Calculated properties

Compound & Symmetry & Case & Method & Remark & Result \\
\hline
ReIn & P6/mmm & on the lattice of MnIn & PBEsol & without LO-TO splitting & highest zone-center phonon 265 cm⁻¹ \\
AtCl3 & Cmc21 & - & TASK & - & computed band gap 1.82 eV \\
MoN & P6₃/mmc & -0.75% axial strain in the [0001] direction & r2SCAN & - & resistivity from phonons at 300 K (in the basal plane) 14.00 μΩ cm; resistivity from phonons at 300 K (along c) 58.77 μΩ cm; electron-phonon coupling constant λ 0.763; electrons' mean free path at 300 K 4.492 nm \\
MgBe3Se4 & P-43m & - & PBEsol & - & longitudinal speed of sound in a polycrystal 5.372 km/s; transverse speed of sound in a polycrystal 2.929 km/s; elastic Debye temperature 364.2 K \\